DFT results

InWN2 in P-6m2 by DFT (PBEsol) → magnetization M 0.00 μB per atom
copper tungsten sulfide (Cu2WS4) in P-42c by DFT (r2SCAN) → electronic part of the relative permittivity at the r²SCAN level 5.61
Zn2AuGaTe4 in I-42m, temperature: 300, mass of: Au, mass: 107.9 by Boltzmann equation in r2SCAN, with Au's mass set to 107.9 → wave-like tunneling fraction of the lattice thermal conductivity at 300 K from the Boltzmann transport equation in r2SCAN with the mass of one element altered 5.06 %, relative weight of four-phonon processes in the scattering of heat-conducting phonons at 300 K after changing the mass of one atomic species (r2SCAN Boltzmann transport) 27.4 %, mean free path Λ50 at which the normalized cumulative κ_lat reaches 0.5 (r²SCAN BTE, one element's mass modified, T = 300 K) 53.4 nm, κph,a (300 K, r2SCAN BTE, modified mass for one atomic species) 2.07 W m⁻¹ K⁻¹, b-axis lattice thermal conductivity at 300 K (BTE, r2SCAN) with the atomic mass of one element changed 2.07 W m⁻¹ K⁻¹, c-axis lattice thermal conductivity at 300 K from the Boltzmann transport equation in r2SCAN with the atomic mass of one element altered 1.76 W m⁻¹ K⁻¹
ZnSn2O3 in Cmc2_1 by r2SCAN with independent particles and HSE06's gap, where absorption reaches 1 per μm (remark: by direct transitions alone, 0.31 eV above the indirect gap) → photon energy at which the absorption coefficient reaches 1 μm⁻¹ 3.14 eV
DyHS in P6_3/mmc by hybrid DFT (HSE06) (remark: 4f levels left out) → theoretical energy gap 2.83 eV
CaSiTeO6 in P21/c by DFT (r2SCAN) → heat of formation -2.12 eV/atom
HfAl3C3 in P6_3/mmc by DFT (r2SCAN) → smallest eigenvalue of the plasma frequency tensor 0.97 eV, ratio of the two largest principal plasma energies (smaller/larger) 1, flat-surface solar absorptance 55 %, visible light transmission (VLT) at 200 nm film thickness 11 %, plasmonic figure of merit −ε′/ε″ at 555 nm 0.00, reflectance (555 nm) 21 %
ordered Ga0.25Al0.75As in P6_3mc by HSE06 with spin-orbit coupling where it matters, at 300 K → electron density-of-states effective mass (HSE06) 0.50 m_0
PbSn2PoTe2 (11-20) in P3m1 by r2SCAN+rVV10 → surface energy per unit area 0.44 J m-2
HgTi2O5 in P-1, (01-1) surface by DFT (r2SCAN) → surface energy per unit area 0.59 J m-2
Eu2AgInAs2H2 in P-4m2 by hybrid DFT (HSE06) → theoretical min. direct gap 0.65 eV
NbOF in P6_3mc by r2SCAN+rVV10 with independent particles and HSE06's gap, where absorption reaches 1 per μm → photon energy at which the absorption coefficient reaches 1 μm⁻¹ 1.91 eV
K2CuHgSiAs3 in Pm, (10-1) surface by r2SCAN+rVV10 (remark: may be polar) → surface energy per unit area 0.42 J m-2
KSi3As3 in Pmn21 by r2SCAN+rVV10 → bulk elastic modulus 31 GPa
MgAu2O4 (010) in C2/c by DFT (r2SCAN) (remark: may be polar) → surface energy per unit area 2.18 J m-2
Zn2TiNbO6 in R-3 by DFT (r2SCAN) → rigidity modulus 41 GPa, Young's modulus of elasticity 110 GPa
Li5ZnN4 in P4/m by DFT (r2SCAN) → volume per atom 8.4 Å^3/atom
LiBe5(NO2)F12 in P1 by r2SCAN+rVV10 → theoretical density 1.81 g cm⁻³, atomization energy per atom 4.89 eV/atom
diarsenic tritelluride (As2Te3) in P2_1/c, temperature: 300, bands: hse06, carriers: holes, doping: 19 by AMSET without the carriers' screening of phonons (r2SCAN's bands fitted to HSE06's, without spin-orbit coupling) → Fröhlich scattering fraction for holes in the impurity-free crystal at 300 K 69 %, hole POP scattering rate at 300 K (undoped crystal) 43.8 per ps, electrical conductivity σ computed with AMSET for 10¹⁹ cm⁻³ hole doping at 300 K 35 S/cm, p-type Seebeck coefficient S (10¹⁹ cm⁻³, 300 K, AMSET) 417 μV K⁻¹
scandium carbodiimide (Sc2(CN2)3) in R-3c by r2SCAN+rVV10 → rigidity modulus 30 GPa, Young's modulus of elasticity 80 GPa
Ca2PbS3 in P-3m1 by r2SCAN+rVV10 → rigidity modulus 39 GPa, Young's modulus of elasticity 97 GPa
AgAuAs2Te2 in P-1 by strained cells' stresses (r2SCAN+rVV10) → longitudinal modulus used as AMSET input 59 GPa
Ge2As3P in Cm by hybrid DFT (HSE06) → magnetization M 0.00 μB per atom
Ta6O in P-1 by r2SCAN, intrinsic part, bands filled at 300 K → spin Hall conductivity (r2SCAN) -823 ħ/e S/cm, r2SCAN spin Hall conductivity with spin polarization parallel to the spin current 397 ħ/e S/cm